| compound | space group | system | functional | remark | result |
|---|---|---|---|---|---|
| a (111) superlattice of perovskite SrTiO3 and BaTiO3 | - | 1 and 3 cation planes in turn, stress-free, space group R3m, pseudocubic axes a ≤ b ≤ c | DFT-LDA | the same calculation in PBEsol on the r2SCAN+rVV10 structure missed its lab check | aa component of the electronic dielectric tensor 6.37; clamped-ion permittivity along the b axis 6.33; high-frequency dielectric constant along c 6.33 |
| Al(OEt)3 adsorbed on α-cristobalite SiO2(101) with 4.9 single silanols per nm² | - | molecularly adsorbed at 0.61 per nm² | r²SCAN+rVV10 | this method missed its lab check; counts from the monomer, though the vapour can be largely dimers | E_ads (negative for stable adsorption) -2.16 eV |
| slab model of the monoclinic ZrO₂ (110) surface (P21/c, free-standing, 8 cation layers) | - | 1×2 surface cell, no adsorbates | r²SCAN+rVV10 | not checked against measurements | average bond distance in metal layer 1 counting inward from the surface (mean of top and bottom) 2.079 Å; average bond distance in metal layer 2 counting inward from the surface (mean of top and bottom) 2.137 Å; average bond distance in metal layer 3 counting inward from the surface (mean of top and bottom) 2.134 Å; average bond distance in metal layer 4 counting inward from the surface (mean of top and bottom) 2.139 Å |
| hydroxylated monoclinic HfO2(-111), with 2.3 terminal OH, 2.3 bridging OH and 2.3 H2O per nm² | - | surface Hf atom (bonded to 6 O, and to O of the adsorbate; 1.9 Å below the adsorbate-free surface's top heavy atom) beside reacted acetic acid (split into C2H3O2 (on Hf) and H (on O)), coverage 0.76 per nm² | r²SCAN ΔSCF on r²SCAN+rVV10 geometries | its lab check passed, but had no case like this; its calibration, in a metal, may not carry over; other products may be lower; less sure for a transition metal in a compound | E_B(Hf 4f7/2) (adsorbate-free surface E_vac = 0, calibrated to one experimental line) 21.03 eV |
| tetragonal PbPd₂La₂ | P4/mbm | r2SCAN lattice parameters and atomic positions | r²SCAN + Boltzmann transport with a constant mean free path | not checked against measurements | orbital magnetoresistance with the field perpendicular to the current (three-axis average, field × mean free path = 100 T nm) 2.1 %; orbital magnetoresistance with the field perpendicular to the current (three-axis average, field × mean free path = 1000 T nm) 47 %; orbital magnetoresistance with field parallel to current (average of three axes, B times mean free path = 100 T nm) 0.79 %; orbital magnetoresistance with field parallel to current (average of three axes, B times mean free path = 1000 T nm) 8.8 % |
| the gas-phase dissociative ionization e⁻ + SnH(NH2)2 → SnH(NH2)⁺ + NH2 + 2 e⁻ | - | - | CCSD(T)//ωB97X-D3(BJ) | not checked against measurements | thermochemical threshold at 0 K 10.09 eV |
| one F atom replacing one O atom in a-InGaZnO₄ at a reduced density of 5.53 g/cm³ | - | O site, pre-defect bonds 1.81/1.90 Å to Ga and 2.14 Å to In, E_F = E_C, vs. ½F₂ and ½O₂ | r2SCAN meta-GGA | a learned potential made the glass; not checked against measurements; one site in one model; in a larger cell the conduction band may take its electrons; includes a lasting rearrangement of the glass | E_form, charge state -1 0.68 eV |
| adsorbate-free ZrN(100) | - | etch step *NH + HCl(g) → Cl (on 1 Zr) + *NH-H (HCl splitting its H-Cl bond; once the site has reacted with 1 HCl), in-plane supercell area: 1.36 nm2 | r²SCAN+rVV10 | not checked against measurements | adsorption energy of the unreacted molecule (negative = exothermic) -0.72 eV; ΔE_rxn (separated reactants → product) -2.29 eV |
| Σ5 (001) twist grain boundary in L12 Al3Sc | - | - | r2SCAN meta-GGA | not checked against measurements; the cut leaves faces that lie above the crystal's plain ones | work of separation of the interface 2.13 J/m^2 |
| tetragonal hafnium silicon telluride (HfSiTe) | P4/nmm | r2SCAN lattice parameters and atomic positions | LAK | without dispersion, so weakly bound layers or chains may lie too far apart | product of bulk resistivity and electron mean free path for current along a, with constant mean free path 19.5 ×10⁻¹⁶ Ω m²; ρ₀λ product along c (constant mean free path approximation) 282 ×10⁻¹⁶ Ω m²; product of bulk resistivity and electron mean free path ρ_0λ (constant λ, conductivity averaged over directions) 28.2 ×10⁻¹⁶ Ω m² |
| W(110) (clean surface) | - | reaction Ru(chd)(CO)3 → C9H7O3Ru* + H* (by C-H scission; Ru(chd)(CO)3 = tricarbonyl(1,3-cyclohexadiene)ruthenium), 1.13 nm² periodic slab model | r²SCAN+rVV10 | - | partial charge of the reacting C atom at the transition state from Bader analysis -0.06 e; partial charge of the reacting H atom at the transition state from Bader analysis -0.31 e |
| gas-phase dissociative electron attachment e⁻ + SnMe3(acac) → SnMe2(acac)⁻ (rearranged) + CH3 | - | acac: acetylacetonato | ωB97M-V//ωB97X-D3(BJ) | not checked against measurements | thermochemical threshold at 0 K 0.63 eV |
| a-Ga₂O₃ | - | Ga atom (bonded to 4 O; 3.82 Å from the defect) at interstitial H (charge -1; as a hydroxyl; nearest metals Ga at 2.5 Å, Ga at 2.5 Å, Ga at 2.8 Å, Ga at 3.0 Å and Ga at 3.0 Å) | LAK on r²SCAN geometries | such values missed their lab check; a learned potential made the glass; metals trap two of the electrons, and in HSE06 such forms are almost never as stable as charge +1; includes a lasting rearrangement of the glass | nuclear quadrupole coupling constant C_Q of ⁷¹Ga 9.5 MHz |
| (325̄3) twin in hcp Ru | - | - | DFT (PBEsol) | not checked against measurements | work of separation of the interface 5.32 J/m^2 |
| 3C-SiC | F-43m | B on Si's site next to B on Si's site, in its lowest form at each charge | HSE06 hybrid DFT | the pair may not be bound; not checked against measurements | ΔE^f (q = -2, E_F = E_v, hydrostatic, ΔV/V_0 = -1.5%) -267 meV; ΔE^f (q = -2, E_F = E_v, hydrostatic, ΔV/V_0 = +1.5%) 256 meV; formation energy relative to the unstrained crystal at -2% biaxial strain in the (001) plane, most stable orientation, defect charge -2, Fermi energy at the valence band edge -656 meV; formation energy relative to the unstrained crystal at +2% biaxial strain in the (001) plane, most stable orientation, defect charge -2, Fermi energy at the valence band edge 138 meV; strain-induced shift in formation energy for the lowest-energy defect orientation, uniaxial stress along [110], -1% strain, q = -2, E_F = E_VBM -265 meV; strain-induced shift in formation energy for the lowest-energy defect orientation, uniaxial stress along [110], +1% strain, q = -2, E_F = E_VBM 35 meV |
| bare NiAl (110) substrate | - | C atom (bonded to H and 2 C; one of 3 alike) of intact adsorbed pyridine, θ = 1.08 nm⁻² | PBEsol ΔSCF on r²SCAN+rVV10 geometries | not checked against measurements; a charge-transfer final state, so the main line may lie higher | core-level C 1s binding-energy shift (relative to C bonded to H and 2 C in gaseous pyridine, 1.39 and 1.39 Å from its heavy neighbours, after adding the adsorbate-free surface's work function) -0.90 eV |
| gas-phase reaction Al(CH3CH(CH3)O)(CH3)2 + Si(OOH)(OSiH3)3 → Al(OOSi(OSiH3)3)(CH3CH(CH3)O)(CH3) + CH4 | - | second reactant: a molecular model of a hydroperoxide; surface modeled: silica | ωB97X-D3(BJ) | the new group bends back onto the metal, which a surface may not allow | length of the new aluminum–oxygen bond in the first reaction product 1.81 Å; Mayer bond order (MBO) of the newly formed Al–O bond in the first product 0.81; Hirshfeld charge of Al in the first product 0.53 e |
| cubic copper (Cu) | Fm3̄m | relaxed [111] tensile loading at a fixed hydrostatic pressure of 8 GPa, with the pressurized crystal as the stress and strain reference | r2SCAN meta-GGA | past the first instability in r2SCAN | lateral strain ε_lat parallel to [11̄0] at 27.5% axial extension -3.6 %; lateral strain ε_lat parallel to [11̄0] at 30% axial extension -3.8 % |
| rupture of the Si–O bond of Si(OSiH₃)F₂-OSiH₃ (a molecular model of SiO₂) by H₂PO₄⁻-assisted water attack in aqueous medium | - | 3 extra explicit H2O, [etchant] = 1 M, associative pathway | PBE0-D3(BJ)/SMD//B3LYP-D4 | this method missed its lab check | G_rel of the product complex (25 °C, reference: infinitely separated reactants) 20.8 kJ mol⁻¹ |
| H-terminated Si₀.₅Ge₀.₅(100)-(2×1) surface with one H per dimer atom | - | etch step (*Ge)2(*SiH)GeH + HF(g) + HF(g) → (*Ge)2(*SiH)GeF + HF(g) + H2(g) (HF replacing H, with a second HF as the proton's relay), in-plane supercell area: 1.22 nm2 | ωB97M-V//r²SCAN+rVV10 | r2SCAN+rVV10 missed its lab check on barriers; one random arrangement of the alloy | barrier height measured from the adsorbed state 1.28 eV; saddle-point energy relative to the separated reactants 0.77 eV; activation energy of the reverse reaction, measured from an intermediate 1.66 eV |
| cubic silver (Ag) | Fm3̄m | Ar_Ag | RPBE + defect scattering theory | - | dρ_0/dc (c → 0) 5.02 μΩ cm per at.% |
| elementary step *Al(CH₃)₂ + *RhF₆ → *Al(CH₃)₂F + *RhF₅ on the Rh(111) surface | - | - | harmonic transition-state theory on RPBE//rev-vdW-DF2 | the saddle is only one stage's, and another may be higher; a lower minimum lies just before the saddle; DFT didn't follow the whole path | common logarithm of the rate constant of the forward reaction in s⁻¹ per site, at 200 °C and unit coverages 7.7; common logarithm of the rate constant of the forward reaction in s⁻¹ per site, at 300 °C and unit coverages 8.5; common logarithm of the rate constant of the forward reaction in s⁻¹ per site, at 400 °C and unit coverages 9.1 |
| hexagonal aluminum nitride (AlN) | P6₃mc | primary Al recoil, wurtzite phase, primary knock-on atom with 4 N nearest neighbors, 192-atom simulation cell, T = 0 K, initial velocity toward one of them ~3° off the bond, 3° from the vector to a nearest neighbor and 108° from the c-axis, aimed 0.1 Å wide of the N atom 1.9 Å ahead | r²SCAN molecular dynamics | not checked against measurements | stored defect energy after relaxation (20.6 eV PKA) 8.74 eV |
| elementary step *Al(CH₃)₃ + *MoO₂Br₂ → *Al(CH₃)₃Br + *MoO₂Br on the Mo(321) surface | - | - | rev-vdW-DF2 | this method puts whole depositions too far uphill | energy of reaction with all species adsorbed separately 0.88 eV |
| organosilicate glass (SiCOH) with 25% of the bridging O atoms replaced by CH₂ (Si₃₂C₁₆O₄₈H₃₂ supercell) | - | reaction Si-O + NH3 → Si-NH2 + H-O of one molecule with one Si-O bond, at one 1.62 Å bond picked for a low product, with the attacked Si bonded to 4 O, and the leaving O to 2 Si at an angle of 131° to the bond, at the transition state | r²SCAN+rVV10 | the glass is a bond-switching model | partial-Hessian imaginary frequency (remaining host atoms fixed) 399 cm^-1; Si–O distance (attacked atom to leaving atom) 1.84 Å; Si···N separation of the attacked centre and the guest molecule's N 1.83 Å; N–H distance (N from the molecule, H the transferred atom) 1.74 Å; d(O_leaving–H_transferred) 1.04 Å |
| polar dissociation of an isolated C₂H₆ molecule to C₂H₅⁺ and H⁻ by electron impact | - | parent molecule: ethane | r²SCAN-D4//ωB97X-D3(BJ) | not checked against measurements | thermochemical threshold at 0 K 11.65 eV |
| L12 Al3Lu(111) under a thin melt-quenched TiN layer | - | layer atom density 43 per nm², sample mean (N = 2), simulation cell area 120 Å² | r²SCAN + Boltzmann transport | this method missed its lab check on pure metals; a learned potential made the layer; so thin a layer can crystallize, which makes the result depend on the cell | diffusivity of surface scattering, 1 - p (0 if perfectly specular) 0.817; thickness-normalised excess resistivity Δρ·d for one surface of a thick film 17.93 μΩ cm nm |
| amorphous In-Ga-Zn oxide (In:Ga:Zn = 1:3:2) | - | O atom (bonded to 2 Ga and 1 Zn; 2.93 Å from the defect) at interstitial H (charge -1; as H on metal; nearest metals Ga at 1.6 Å, Ga at 2.5 Å, Zn at 2.8 Å, Zn at 2.9 Å and Zn at 3.4 Å) | HSE06 on r²SCAN geometries | such values missed their lab check; a learned potential made the glass; usually not the lowest form at this charge; includes a lasting rearrangement of the glass | electric quadrupole coupling constant C_Q of the O-17 nucleus 6.21 MHz |
| one additional N atom incorporated in an amorphous Ta₂N matrix | - | in one cell, at the highest saddle of the easiest endless path, with nearby atoms Ta 1.98, Ta 2.01, Ta 2.01, Ta 2.02 Å away, without zero-point energy | r2SCAN meta-GGA | not checked against measurements; exchange with the host's own atoms wasn't searched, and may be easier; for H in metallic glasses such barriers are mostly above the measured ones; a learned potential made the glass | activation energy of permeability (per atom, from N₂ gas) -0.40 eV; energy barrier to diffusion E_diff 1.92 eV |
| amorphous In-Ga oxide (In:Ga = 3:1) | - | O atom (bonded to 2 In and 1 Ga at 1.92 to 2.14 Å), defect-free, quenched sample 4 | r2SCAN meta-GGA | such values missed their lab check; a learned potential made the glass | electric quadrupole coupling constant C_Q of the O-17 nucleus 5.63 MHz; asymmetry parameter of the nuclear quadrupole interaction 0.09 |
| α-Al2O3 | R-3c | Zr on Al's site next to interstitial H, charge 0, C3 symmetry, atom: the defect's H, with 1 Zr, 1 Al and 3 O as neighbours | r2SCAN meta-GGA | - | largest eigenvalue of the on-site force-constant matrix (all other atoms held fixed) 19.5 eV/Å²; on-site IFC (intermediate axis, other atoms fixed) 5.12 eV/Å²; self-force constant along the softest principal axis with the rest of the lattice frozen 5.08 eV/Å²; harmonic zero-point energy difference (H minus D) 83 meV |
| clean CoSi₂(111) surface with Si–Co–Si trilayer termination | - | surface Co atom (bonded to 7 Si, and to Mg of the adsorbate; 0.6 Å below the adsorbate-free surface's top heavy atom) beside intact adsorbed MgCp2, θ = 0.91 nm⁻² | r²SCAN on r²SCAN+rVV10 geometries | partly dissociated, with a bond stretched by over 18% | ground-state QTAIM charge of Co -1.30 e; Bader charge on core-ionised Co, counting the hole's positive charge -1.00 e |